According to LC-ωPBE-D3(BJ)/SMD//B3LYP-D4, the aqueous cleavage of the Al-O bond of AlCl2(H2O)-OAl(OH)2(H2O) (a cluster model of Al2O3) by F⁻ (3 further explicit waters, etchant at 1 mol/L, a path on which the metal first binds the new group) (remark: this method missed its lab check; the change with temperature is unreliable; the metal has fewer neighbors than in many solids, so may react far more easily than its film; the metal may hold too few waters; ωB97M-V's barriers on metals are below measured ones; forms with a further bridge, which can be much lower, were left out) has a lg(k/s⁻¹) per bond from Eyring theory at 80 °C and c(etchant) = 1 mol/L of 6.1. At the ωB97M-V/C-PCM//B3LYP-D4 level, Hf–O bond cleavage in Hf(OH)$_{2}$F-OHf(OH)$_{3}$ (a cluster model of HfO$_{2}$) by H$_{2}$O$_{2}$ in aqueous solution with the reagent's O–O bond left intact (extra explicit waters: 3, etchant: 1 M, path: new group binds to the metal first) (remark: this method missed its lab check; the change with temperature is unreliable; the metal has fewer neighbors than in many solids, so may react far more easily than its film; the metal may hold too few waters; ωB97M-V's barriers on metals are below measured ones; forms with a further bridge, which can be much lower, were left out) shows a lg(k/s⁻¹) per bond from Eyring theory at 80 °C and c(etchant) = 1 mol/L of 1.6. At the r2SCAN level, a Zn atom (bonded to 4 O at 1.91 to 2.03 Å) (the higher in coupling of 2 such) in amorphous Ga-Zn-O with Ga:Zn = 2:1 (pristine structure from quench run 4) (remark: such values missed their lab check; a learned potential made the glass) shows a ⁶⁷Zn NQCC (C_Q) of 23.7 MHz and an asymmetry parameter of the nuclear quadrupole interaction of 0.79. According to ωB97M-V/C-PCM//B3LYP-D4, the oxidative attack of HOCl on the Si–Si bond of Si(SiH$_{3}$)(OH)$_{2}$–SiH$_{3}$ (a cluster representing silicon) in water (alternative path (not the lowest found) via multi-step oxidation, 3 extra explicit waters, 1 M etchant) (remark: this method missed its lab check; only the oxidant's O transfer was searched, and its Cl transfer may be much faster) has a free energy of activation ΔG$_{act}$ (25 °C, max. rise from reactants or any prior minimum) of 93.4 kJ/mol. At the PBE0-D3(BJ) on r²SCAN+rVV10 geometries level, the reaction Hf-O + NH3 → Hf-NH2 + H-O of one molecule with one Hf-O bond in vitreous Hf$_{2}$Si$_{2}$O$_{5}$N$_{2}$ (one representative bond, d(Hf–O) = 2.33 Å, attacked Hf bound to 5 O + 2 N, leaving O to 1 Si + 2 Hf, angles to the bond at O = 87°, 108°) (remark: a learned potential made the glass) shows a calculated Γ-point band gap of the cell before the molecule is introduced of 4.96 eV and a calculated Γ-point band gap of the supercell in the pre-reaction complex of 5.19 eV. According to RPBE//rev-vdW-DF2, the reaction Ir(CH3C(O)CHC(CH2)O)(CO)2* → Ir(CO)2* + CH3C(O)CHC(CH2)O* on Ir(100) (remark: this method puts whole depositions too far uphill) has a reaction energy for separately adsorbed reactants and products of -0.25 eV. According to r²SCAN+rVV10, an antiparallel bilayer of CdI2-type ZnBr2 on ZrSe2 midway between AbC AcB and AbC BaC stacking (registry given bottom first, anions in caps, strained to a shared lattice constant a) (remark: not checked against measurements) has a stacking energy with respect to AbC AcB of 16.95 meV per unit cell, an interlayer spacing d (between the facing atomic planes) of 3.324 Å and an electrostatic potential of the top vacuum region relative to the bottom one of 93.8 mV. According to r²SCAN+rVV10, (benzene)(1,3-cyclohexadiene)ruthenium adsorbed on bare Mo(110) (coverage 0.89 per nm², intact) (remark: this method missed its lab check; partly dissociated, with a bond stretched by over 18%) has a binding energy to the surface (negative if bound) of -4.57 eV. At the LDA level, rs-BaO (16-f.u. supercell, 2 Ba replaced with Ca) (single SQS, relaxed to zero stress) (remark: not checked against measurements) shows a ΔE with respect to 0.875 BaO (rock salt) + 0.125 CaO (rock salt) of 84.4 meV per formula unit. According to r2SCAN, the In-doped Σ27(115)[1$\bar{1}$0] STGB in fcc Cu (Cu substitutional site, 1.0 Å off the boundary plane, 1 solute/1.00 nm²) (remark: this method missed its lab check) has a segregation energy ΔE$_{seg}$ from a bulk Cu substitutional site (negative if bound) of -0.37 eV. At the r²SCAN+rVV10 level, a shorted capacitor of wurtzite Al0.67Sc0.33N (0001) between Mo(110) electrodes (8 cation planes thick, ordered alloy with zigzag chains of the rarer cation, bcc Mo strained to fit the film, abrupt single-domain model, with Al in place of all the outermost cations at its top interface, polarized away from the top interface) (remark: not checked against measurements) shows an electron barrier shift ΔΦ$_{e}$ at the upper interface (nonstoichiometric minus stoichiometric) of -0.07 eV. According to r2SCAN, an O atom (bonded to 1 In and 2 Ga; 2.95 Å from the defect) at an O vacancy holding one H (charge -1; as H on metal; the missing O was bonded to 3 Ga; nearest metals Ga at 1.8 Å, Ga at 1.8 Å, Ga at 2.0 Å, Ga at 3.3 Å and Ga at 3.6 Å) in amorphous In-Ga-O with In:Ga = 1:5 (remark: not checked against measurements; a learned potential made the glass; metals trap two of the electrons, and in HSE06 such forms are almost never as stable as charge +1; without the cell's charged background, about 0.2 eV higher per unit of positive charge; with the core hole its sign may differ) has an O 1s XPS binding energy shift (initial-state approximation) referenced to the mean of all O sites in the defect-free film of -0.18 eV and an initial-state ΔBE(O 1s) vs. the same atom without the defect of -0.10 eV. According to DD-PBE0 on HSE06 geometries, Mn on Hf's site in HfSiO4 in I41/amd (charge 0, spin 3/2, about C2v symmetry, nucleus: Si with 4 O at 1.60 to 1.64 Å, 2.66 Å from the atom with the most spin) (remark: the isotropic part lacks core polarization) has an A$_{iso}$(²⁹Si) of -5.73 MHz and an axial component b of the ²⁹Si hyperfine tensor (A∥ = a + 2b) of -1.05 MHz. At the HSE06 level, Ag$_{Zn}$–S$_{O}$ in B4 zinc oxide (lowest formation energy configuration for each q) (remark: its two charges lie on unlike sites or axes; not checked against measurements) shows a (0/-1) charge transition level above the VBM at -1.5% hydrostatic volume change of 1.568 eV, a (0/-1) charge transition level above the VBM at +1.5% hydrostatic volume change of 1.576 eV, a CTL (0/-1) referenced to the valence band edge, -2% in-plane biaxial strain on (001) of 1.355 eV, a CTL (0/-1) referenced to the valence band edge, +2% in-plane biaxial strain on (001) of 1.745 eV, a thermodynamic transition level (0/-1) relative to the valence band maximum, uniaxial stress along [100] giving -1% strain, energetically preferred orientation of 1.526 eV and a thermodynamic transition level (0/-1) relative to the valence band maximum, uniaxial stress along [100] giving +1% strain, energetically preferred orientation of 1.579 eV. According to rev-vdW-DF2//r²SCAN+rVV10, BCl$_{3}$ on GaN(0001) with F:top-Ga = 3:4 (coverage 0.95 × 10¹⁴ cm⁻², molecular state) (remark: not checked against measurements; the slab has an unscreened polarization field; a bond of the surface opens) has a binding energy to the surface (negative if bound) of -1.56 eV. At the PBEsol ΔSCF on r²SCAN+rVV10 geometries level, a C atom (bonded to 3 H and N; one of 8 alike) of intact adsorbed Ti(NMe2)4 on clean GaAs(110) (0.74 nm⁻² coverage) (remark: not checked against measurements) shows a carbon 1s core-level binding-energy shift relative to C bonded to 3 H and N in gaseous Ti[N(CH3)2]4, mean of 8 atoms of this kind of 0.31 eV. At the DD-PBE0 on HSE06 geometries level, B$_{Si}$–K$_{i}$ in quartz (silica) in P3$_{2}$21 (charge +1, spin 1/2, about C1 symmetry, nucleus: O with 2 Si at 1.59 to 1.62 Å, 2.6 Å from the atom with the most spin) shows an a$_{iso}$(¹⁷O) of -2.62 MHz, an anisotropic ¹⁷O hyperfine coupling constant b (A∥ = a + 2b) of -2.61 MHz, a ¹⁷O quadrupolar coupling constant C$_{Q}$ of -5.03 MHz and a ∫(ρ↑ − ρ↓) dV over the atom's Voronoi cell of 0.011 electrons. At the TASK level, an O vacancy with 2 N in place of 2 O beside it near the interface of amorphous Al2O3 on β-Ga2O3(-201) (site 1.1 Å deep in the β-Ga$_{2}$O$_{3}$ layer from interface 1) (remark: one site in one model; the same calculation in HSE06 missed its lab check) shows an E(0/-2) − E$_{V}$(β-Ga$_{2}$O$_{3}$) of 2.51 eV. At the ωB97M-V/SMD//B3LYP-D4 with no outer waters level, Ru(C$_{2}$H$_{6}$NO)(C$_{2}$H$_{7}$NO)(H$_{2}$O)$_{2}$²⁺ (aq) (octahedral, doublet, ligand bound by 1 alcohol O, 1 alcohol OH and 2 amine N, protonated at coordinated alcohol O; ligand, in any protonation state: ethanolamine) shows a WBI(Ru–O_alcohol) of 0.80, a minimum WBI(Ru–N_amine) of 0.47, a highest Wiberg bond order from Ru to the ligand's amine N of 0.48, a Wiberg bond order from Ru to the ligand's alcohol OH of 0.26, a lowest Ru–OH2 Wiberg bond index of 0.26 and a largest Ru–water Wiberg bond order of 0.28. At the HSE06 level, Al$_{Ga}$–Mg$_{Ga}$ in monoclinic gallium oxide (lowest formation energy configuration for each q) (remark: the supercell may bias an open shell's anisotropy; not checked against measurements) shows a change in charged-state formation energy at E$_{F}$ = VBM, q = +1, hydrostatic ΔV/V = -1.5% of 27 meV, a change in charged-state formation energy at E$_{F}$ = VBM, q = +1, hydrostatic ΔV/V = +1.5% of -33 meV, a change in defect formation energy at -2% biaxial strain in the (001) plane for charge state +1, with the Fermi level at the VBM of 25 meV, a change in defect formation energy at +2% biaxial strain in the (001) plane for charge state +1, with the Fermi level at the VBM of 52 meV, a ΔE^f (q = +1, E$_{F}$ = E$_{v}$, σ ∥ [100], ε = -1%) of -4 meV and a ΔE^f (q = +1, E$_{F}$ = E$_{v}$, σ ∥ [100], ε = +1%) of 7 meV. At the ωB97M-V//ωB97X-D3(BJ) level, the gas-phase dissociative electron attachment e⁻ + La(OH)(OiPr)2 → La(OH)(OiPr) + OiPr⁻ (remark: not checked against measurements) shows a minimum energy thermochemically required for the reaction at 0 K of 3.05 eV. According to r2SCAN, an O atom (bonded to 4 In; 3.06 Å from the defect) at an O vacancy (charge 0; the missing O was bonded to 4 In; nearest metals In at 1.9 Å, In at 2.3 Å, In at 2.5 Å, In at 2.7 Å and Zn at 3.1 Å) in amorphous In-Zn-O with In:Zn = 5:1 (remark: such values missed their lab check; a learned potential made the glass; it may ionize in a larger cell) has a ¹⁷O NMR quadrupolar coupling parameter C_Q of 2.26 MHz and an asymmetry parameter of the nuclear quadrupole interaction of 0.44. According to PBEsol, the band of the Hf-O stretch of O bonded to Hf and Mo (mixed with the antisymmetric Hf-O stretch of O bonded to three Hf and Mo; Mo-O stretch of O bonded to three Hf and Mo; one mode per cell) at the reacting site before the step O-H* + O-MoO2Cl* → (O)2MoO2* + HCl (earlier: MoO2Cl2 binds at O-H and loses Cl as HCl) on hydroxylated ($\bar{1}$11) face of monoclinic-phase HfO$_{2}$ with singly coordinated OH at 2.3 nm⁻² and bridging OH at 2.3 nm⁻² (cell area 1.3 nm²) (remark: such values missed their lab check in r2SCAN+rVV10; other bonds also changed, which the equation doesn't show) has a wave number (harmonic) of 493 cm^-1. At the HSE06 level, P on Si's site with added H near the interface of SiO2 on Si(001) (model 3) (0.3 Å into the Si from interface 1) (remark: one site in one model; shallow levels aren't counted; the passivant doesn't stay bonded at the defect) shows a Fermi-level-independent charge state within the band gap of Si of 0.00 e.